Simulation summary

1. Ba2CaBiO5 (space group Cmc21): r2SCAN plasma energy 1.62 eV, RMS Fermi velocity 4.19 ×10⁵ m/s, ρλ 78.4 ×10⁻¹⁶ Ω m², ħω_p,min 0.37 eV, largest principal plasma frequency 2.75 eV, resistivity scaling figure of merit ρλ for the best axis 27.2 ×10⁻¹⁶ Ω m²
2. IrNi$_4$Fe$_3$ (space group #12): r2SCAN plasma energy 4.82 eV, RMS Fermi velocity 4.46 ×10⁵ m/s, ρλ 11.3 ×10⁻¹⁶ Ω m², ħω_p,min 4.70 eV, largest principal plasma frequency 4.94 eV, resistivity scaling figure of merit ρλ for the best axis 10.4 ×10⁻¹⁶ Ω m²
3. rock-salt YBi (space group Fm-3m): r2SCAN+rVV10 plasma energy 2.21 eV, RMS Fermi velocity 7.16 ×10⁵ m/s, ρλ 74.0 ×10⁻¹⁶ Ω m²
4. Al$_2$CuZr$_4$ (space group #107): r2SCAN plasma energy 3.29 eV, RMS Fermi velocity 3.47 ×10⁵ m/s, ρλ 17.2 ×10⁻¹⁶ Ω m², ħω_p,min 2.64 eV, largest principal plasma frequency 3.57 eV, resistivity scaling figure of merit ρλ for the best axis 13.5 ×10⁻¹⁶ Ω m²
5. CrCoO$_4$ (space group #109): r2SCAN+U plasma energy 1.58 eV, RMS Fermi velocity 2.01 ×10⁵ m/s, ρλ 41.2 ×10⁻¹⁶ Ω m², ħω_p,min 1.55 eV, largest principal plasma frequency 1.65 eV, resistivity scaling figure of merit ρλ for the best axis 36.2 ×10⁻¹⁶ Ω m²
6. Ni$_4$Nb$_9$Si (space group #140): r2SCAN plasma energy 2.09 eV, RMS Fermi velocity 1.59 ×10⁵ m/s, ρλ 20.5 ×10⁻¹⁶ Ω m², ħω_p,min 1.66 eV, largest principal plasma frequency 2.76 eV, resistivity scaling figure of merit ρλ for the best axis 13.5 ×10⁻¹⁶ Ω m²
7. ZnCu$_4$Ti (space group #216): r2SCAN plasma energy 1.65 eV, RMS Fermi velocity 2.29 ×10⁵ m/s, ρλ 45.4 ×10⁻¹⁶ Ω m²
8. InPtRhLa (space group #164): r2SCAN plasma energy 3.89 eV, RMS Fermi velocity 4.82 ×10⁵ m/s, ρλ 16.8 ×10⁻¹⁶ Ω m², ħω_p,min 3.14 eV, largest principal plasma frequency 4.22 eV, resistivity scaling figure of merit ρλ for the best axis 14.9 ×10⁻¹⁶ Ω m²
9. Ag$_3$NaCl$_6$ (space group #65): r2SCAN+rVV10 plasma energy 1.26 eV, RMS Fermi velocity 2.14 ×10⁵ m/s, ρλ 71.8 ×10⁻¹⁶ Ω m², ħω_p,min 0.83 eV, largest principal plasma frequency 1.66 eV, resistivity scaling figure of merit ρλ for the best axis 40.7 ×10⁻¹⁶ Ω m²
10. Au$_4$Ca$_3$Sr$_2$ (space group #14): r2SCAN plasma energy 2.64 eV, RMS Fermi velocity 3.79 ×10⁵ m/s, ρλ 28.6 ×10⁻¹⁶ Ω m², ħω_p,min 2.37 eV, largest principal plasma frequency 2.93 eV, resistivity scaling figure of merit ρλ for the best axis 24.4 ×10⁻¹⁶ Ω m²
11. ScPd2Zn3 (space group P6/mmm): r2SCAN plasma energy 6.07 eV, RMS Fermi velocity 6.58 ×10⁵ m/s, ρλ 9.65 ×10⁻¹⁶ Ω m², ħω_p,min 5.45 eV, largest principal plasma frequency 7.15 eV, resistivity scaling figure of merit ρλ for the best axis 7.68 ×10⁻¹⁶ Ω m²
12. Ca3Ni6As5 (space group Pmmn): r2SCAN plasma energy 2.89 eV, RMS Fermi velocity 2.80 ×10⁵ m/s, ρλ 18.1 ×10⁻¹⁶ Ω m², ħω_p,min 2.09 eV, largest principal plasma frequency 3.87 eV, resistivity scaling figure of merit ρλ for the best axis 10.7 ×10⁻¹⁶ Ω m²
13. Fe6Pd12N (space group R-3m): r2SCAN plasma energy 3.46 eV, RMS Fermi velocity 3.54 ×10⁵ m/s, ρλ 18.8 ×10⁻¹⁶ Ω m², ħω_p,min 2.97 eV, largest principal plasma frequency 3.68 eV, resistivity scaling figure of merit ρλ for the best axis 16.5 ×10⁻¹⁶ Ω m²
14. Ga$_{13}$Zn$_3$ (space group #8): r2SCAN plasma energy 8.28 eV, RMS Fermi velocity 11.1 ×10⁵ m/s, ρλ 8.52 ×10⁻¹⁶ Ω m², ħω_p,min 8.03 eV, largest principal plasma frequency 8.54 eV, resistivity scaling figure of merit ρλ for the best axis 7.94 ×10⁻¹⁶ Ω m²
15. Bi$_2$FeLa$_6$ (space group #225): r2SCAN+rVV10 plasma energy 2.88 eV, RMS Fermi velocity 4.10 ×10⁵ m/s, ρλ 25.7 ×10⁻¹⁶ Ω m²
16. SrPdAl5 (space group P4/mmm): r2SCAN plasma energy 5.09 eV, RMS Fermi velocity 8.66 ×10⁵ m/s, ρλ 17.4 ×10⁻¹⁶ Ω m², ħω_p,min 3.64 eV, largest principal plasma frequency 5.68 eV, resistivity scaling figure of merit ρλ for the best axis 14.2 ×10⁻¹⁶ Ω m²
17. CoB (space group #141): r2SCAN plasma energy 3.18 eV, RMS Fermi velocity 2.80 ×10⁵ m/s, ρλ 14.5 ×10⁻¹⁶ Ω m², ħω_p,min 2.18 eV, largest principal plasma frequency 3.58 eV, resistivity scaling figure of merit ρλ for the best axis 11.5 ×10⁻¹⁶ Ω m²
18. Hf4Ti2In3 (space group C2/m): r2SCAN plasma energy 1.99 eV, RMS Fermi velocity 1.98 ×10⁵ m/s, ρλ 27.1 ×10⁻¹⁶ Ω m², ħω_p,min 1.83 eV, largest principal plasma frequency 2.16 eV, resistivity scaling figure of merit ρλ for the best axis 25.5 ×10⁻¹⁶ Ω m²
19. Sc2Si (space group P4/nmm): r2SCAN plasma energy 2.28 eV, RMS Fermi velocity 2.43 ×10⁵ m/s, ρλ 25.3 ×10⁻¹⁶ Ω m², ħω_p,min 2.23 eV, largest principal plasma frequency 2.31 eV, resistivity scaling figure of merit ρλ for the best axis 23.7 ×10⁻¹⁶ Ω m²
20. MoWVTa (space group #216): r2SCAN plasma energy 7.44 eV, RMS Fermi velocity 6.15 ×10⁵ m/s, ρλ 6.27 ×10⁻¹⁶ Ω m²
21. Zn$_3$Pt$_2$Ni (space group #164): r2SCAN plasma energy 5.08 eV, RMS Fermi velocity 6.17 ×10⁵ m/s, ρλ 14.5 ×10⁻¹⁶ Ω m², ħω_p,min 4.90 eV, largest principal plasma frequency 5.16 eV, resistivity scaling figure of merit ρλ for the best axis 13.3 ×10⁻¹⁶ Ω m²
22. ZnNi$_2$Y$_3$ (space group #123): r2SCAN plasma energy 4.44 eV, RMS Fermi velocity 4.68 ×10⁵ m/s, ρλ 12.4 ×10⁻¹⁶ Ω m², ħω_p,min 3.04 eV, largest principal plasma frequency 4.99 eV, resistivity scaling figure of merit ρλ for the best axis 10.0 ×10⁻¹⁶ Ω m²
23. Ir$_3$HfSc$_2$ (space group #65): r2SCAN plasma energy 5.11 eV, RMS Fermi velocity 7.53 ×10⁵ m/s, ρλ 14.9 ×10⁻¹⁶ Ω m², ħω_p,min 2.94 eV, largest principal plasma frequency 7.73 eV, resistivity scaling figure of merit ρλ for the best axis 6.58 ×10⁻¹⁶ Ω m²
24. Zn$_4$CuMg$_5$ (space group #123): r2SCAN plasma energy 7.93 eV, RMS Fermi velocity 11.9 ×10⁵ m/s, ρλ 9.71 ×10⁻¹⁶ Ω m², ħω_p,min 7.76 eV, largest principal plasma frequency 8.01 eV, resistivity scaling figure of merit ρλ for the best axis 9.47 ×10⁻¹⁶ Ω m²